According to HSE06//r2SCAN+rVV10, the removal of one surface atom as SiH2(g) on silicon (111) surface, fully hydrogen-terminated with one H per top Si atom, after adsorbing 1.7 HCl per nm² (cell area 1.15 nm²) (remark: not checked against measurements; a rebuilt layer, which a real surface needn't reach; an upper bound) has an energy of removal at the most favourable site found, using surface ligands where any are needed of 4.30 eV.